- AlYPd2 (space group P4/mmm): GGA-PBEsol elastic constant C44 49.90 GPa, Drude plasma energy (mean over directions) 5.897 eV, Drude plasma energy (in the basal plane) 5.872 eV, Drude plasma energy (along c) 5.946 eV, resistivity times mean free path, ρλ (mean over directions) 9.714 10⁻¹⁶ Ω m², resistivity times mean free path, ρλ (in the basal plane) 9.761 10⁻¹⁶ Ω m²
- ZnAl3 (space group P-6m2): PET-OMAD-S (machine-learned potential) elastic constant C44 2.91 GPa, Poisson's ratio (Hill average) 0.435, longitudinal speed of sound in a polycrystal 4.913 km/s, transverse speed of sound in a polycrystal 1.669 km/s, elastic Debye temperature 224.8 K
- La2NiN2 (space group I4/mmm): HSE elastic constant C44 37.01 GPa, Poisson's ratio (Hill average) 0.290, longitudinal speed of sound in a polycrystal 5.175 km/s, transverse speed of sound in a polycrystal 2.814 km/s, elastic Debye temperature 363.8 K
- In3Al2P3N2 (space group R3m): GGA-PBEsol elastic constant C44 30.80 GPa, Poisson's ratio (Hill average) 0.361, Vickers hardness (empirical estimate) 4.108 GPa, longitudinal speed of sound in a polycrystal 5.259 km/s, transverse speed of sound in a polycrystal 2.451 km/s, elastic Debye temperature 307.7 K
- Mg2Zn4Se5Te (space group P3): PET-MAD-S 1.6 (machine-learned potential) elastic constant C44 18.91 GPa, highest zone-centre vibration of the computed cell 287.7 cm⁻¹, Poisson's ratio (Hill average) 0.313, longitudinal speed of sound in a polycrystal 4.236 km/s, transverse speed of sound in a polycrystal 2.210 km/s, elastic Debye temperature 252.1 K
- Ti5MoCo4 (space group P4/mmm): EAM (force field) elastic constant C44 86.41 GPa, Poisson's ratio (Hill average) 0.350, longitudinal speed of sound in a polycrystal 5.496 km/s, transverse speed of sound in a polycrystal 2.642 km/s, elastic Debye temperature 360.7 K
- NiCu2Al (space group I4/mmm): EAM (force field) (remark: doubtful: it relaxed to a cell whose proportions differ from the given one's by over 8%) elastic constant C44 44.72 GPa, Poisson's ratio (Hill average) 0.367
- Ga5B3P8 (space group R3m): PET-MAD-S 1.6 (machine-learned potential) elastic constant C44 65.23 GPa, Poisson's ratio (Hill average) 0.221, Vickers hardness (empirical estimate) 10.62 GPa, longitudinal speed of sound in a polycrystal 7.126 km/s, transverse speed of sound in a polycrystal 4.264 km/s, elastic Debye temperature 547.8 K
- Mg3Zr (space group P4/mmm): PET-OMAD-S (machine-learned potential) elastic constant C44 53.97 GPa, Poisson's ratio (Hill average) 0.228, longitudinal speed of sound in a polycrystal 5.343 km/s, transverse speed of sound in a polycrystal 3.173 km/s, elastic Debye temperature 375.1 K
- Zr2AuAl3 (space group R-3m): EAM (force field) elastic constant C44 25.71 GPa, Poisson's ratio (Hill average) 0.392, longitudinal speed of sound in a polycrystal 4.712 km/s, transverse speed of sound in a polycrystal 1.988 km/s, elastic Debye temperature 251.1 K
- Zn2SnGeO6 (space group R3): SevenNet-0+D3(BJ) (machine-learned potential) elastic constant C44 20.59 GPa, Poisson's ratio (Hill average) 0.388, longitudinal speed of sound in a polycrystal 5.767 km/s, transverse speed of sound in a polycrystal 2.468 km/s, elastic Debye temperature 374.7 K
- CsLiTe (space group P4/nmm): MACE-MPA-0 (machine-learned potential) elastic constant C44 7.53 GPa, Poisson's ratio (Hill average) 0.226, longitudinal speed of sound in a polycrystal 2.740 km/s, transverse speed of sound in a polycrystal 1.630 km/s, elastic Debye temperature 162.4 K
- Zr3MoRu2 (space group P4/mmm): PET-OMAD-S (machine-learned potential) elastic constant C44 41.46 GPa, Poisson's ratio (Hill average) 0.342, longitudinal speed of sound in a polycrystal 5.168 km/s, transverse speed of sound in a polycrystal 2.530 km/s, elastic Debye temperature 327.7 K
- CdHgSSe (space group R3m): Stillinger-Weber (force field) elastic constant C44 25.11 GPa, Poisson's ratio (Hill average) 0.295, longitudinal speed of sound in a polycrystal 3.797 km/s, transverse speed of sound in a polycrystal 2.046 km/s, elastic Debye temperature 228.4 K
- YCuGe (space group P63mc): MACE-MPA-0 (machine-learned potential) elastic constant C44 56.66 GPa, Poisson's ratio (Hill average) 0.267, longitudinal speed of sound in a polycrystal 4.630 km/s, transverse speed of sound in a polycrystal 2.610 km/s, elastic Debye temperature 322.6 K
- CuZn2AlSe4 (space group I-42m): PET-OMat-S (machine-learned potential) elastic constant C44 39.12 GPa, Poisson's ratio (Hill average) 0.293, longitudinal speed of sound in a polycrystal 4.484 km/s, transverse speed of sound in a polycrystal 2.427 km/s, elastic Debye temperature 284.0 K
- TiMoC (space group P31m): PET-OMat-S (machine-learned potential) elastic constant C44 112.9 GPa, Poisson's ratio (Hill average) 0.302, longitudinal speed of sound in a polycrystal 7.417 km/s, transverse speed of sound in a polycrystal 3.949 km/s, elastic Debye temperature 564.0 K
- TaPd (space group P4/mmm): PET-OMAD-S (machine-learned potential) elastic constant C44 116.3 GPa, Poisson's ratio (Hill average) 0.297, longitudinal speed of sound in a polycrystal 4.561 km/s, transverse speed of sound in a polycrystal 2.451 km/s, elastic Debye temperature 325.1 K
- CsNaY2Se4 (space group P-6m2): PET-OMAD-S (machine-learned potential) elastic constant C44 15.55 GPa, Poisson's ratio (Hill average) 0.277, longitudinal speed of sound in a polycrystal 3.681 km/s, transverse speed of sound in a polycrystal 2.043 km/s, elastic Debye temperature 222.8 K
- Tl3CO3F (space group P63/m): SevenNet-0 (machine-learned potential) elastic constant C44 2.87 GPa, Poisson's ratio (Hill average) 0.329
- FrNa2AsSe4 (space group I-42m): PET-MAD-S 1.6 (machine-learned potential) elastic constant C44 3.98 GPa, Poisson's ratio (Hill average) 0.360, longitudinal speed of sound in a polycrystal 2.681 km/s, transverse speed of sound in a polycrystal 1.255 km/s, elastic Debye temperature 130.4 K
- Sc4In3N7 (space group R-3m): PET-OMat-S (machine-learned potential) elastic constant C44 100.8 GPa, Poisson's ratio (Hill average) 0.233, longitudinal speed of sound in a polycrystal 7.424 km/s, transverse speed of sound in a polycrystal 4.378 km/s, elastic Debye temperature 628.0 K
- Na2Li2SSe (space group P4mm): PET-OMat-S (machine-learned potential) elastic constant C44 22.74 GPa, Poisson's ratio (Hill average) 0.215, longitudinal speed of sound in a polycrystal 5.014 km/s, transverse speed of sound in a polycrystal 3.022 km/s, elastic Debye temperature 372.5 K
- Ba4MgS5 (space group R-3m): PET-OMAD-S+D3(BJ) (machine-learned potential) elastic constant C44 40.10 GPa, Poisson's ratio (Hill average) 0.304, longitudinal speed of sound in a polycrystal 4.403 km/s, transverse speed of sound in a polycrystal 2.338 km/s, elastic Debye temperature 257.6 K
- Ga7NAs6 (space group R3m): PET-OMat-S (machine-learned potential) elastic constant C44 31.47 GPa, Poisson's ratio (Hill average) 0.299, Vickers hardness (empirical estimate) 4.377 GPa, longitudinal speed of sound in a polycrystal 4.447 km/s, transverse speed of sound in a polycrystal 2.380 km/s, elastic Debye temperature 282.2 K
- Sc2AsS (space group P63/mmc): PET-OMat-S (machine-learned potential) elastic constant C44 65.69 GPa, Poisson's ratio (Hill average) 0.250, longitudinal speed of sound in a polycrystal 6.226 km/s, transverse speed of sound in a polycrystal 3.592 km/s, elastic Debye temperature 440.8 K
- LiMgBi (space group P63mc): PET-OMAD-S+D3(BJ) (machine-learned potential) elastic constant C44 12.83 GPa, Poisson's ratio (Hill average) 0.373, longitudinal speed of sound in a polycrystal 2.932 km/s, transverse speed of sound in a polycrystal 1.321 km/s, elastic Debye temperature 154.9 K
- Ru3Cu2Al5 (space group P4/mmm): MACE-MPA-0 (machine-learned potential) elastic constant C44 90.55 GPa, Poisson's ratio (Hill average) 0.266, longitudinal speed of sound in a polycrystal 6.258 km/s, transverse speed of sound in a polycrystal 3.536 km/s, elastic Debye temperature 492.2 K
- TiIrNiZn (space group I-4m2): SevenNet-l3i5 (machine-learned potential) elastic constant C44 66.16 GPa, Poisson's ratio (Hill average) 0.397, longitudinal speed of sound in a polycrystal 4.715 km/s, transverse speed of sound in a polycrystal 1.948 km/s, elastic Debye temperature 274.3 K
- InSbSe2 (space group R-3m): PET-OMat-S (machine-learned potential) elastic constant C44 27.72 GPa, Poisson's ratio (Hill average) 0.327, longitudinal speed of sound in a polycrystal 3.376 km/s, transverse speed of sound in a polycrystal 1.711 km/s, elastic Debye temperature 187.8 K
- ScV2B6 (space group P6/mmm): PET-OMat-S (machine-learned potential) elastic constant C44 219.1 GPa, Poisson's ratio (Hill average) 0.151, longitudinal speed of sound in a polycrystal 10.81 km/s, transverse speed of sound in a polycrystal 6.933 km/s, elastic Debye temperature 1112 K
- YHfAu4 (space group P4/mmm): PET-OMAD-S (machine-learned potential) elastic constant C44 54.47 GPa, Poisson's ratio (Hill average) 0.346